Simulation summary

r²SCAN+rVV10 run on hydroxylated anatase TiO₂(001) with 4.7 × 10¹⁴ terminal OH cm⁻² and 4.7 × 10¹⁴ adsorbed HF cm⁻², 1.28 nm² supercell (remark: a rebuilt layer, which a real surface needn't reach; from a provisional projection) finished: bond-averaged F-Ti ICOHP for added F atoms with Ti coordination number 2 = -3.20 eV, ICOBI bond index of the F–Ti bonds, averaged over added F with Ti coordination number 2 = 0.36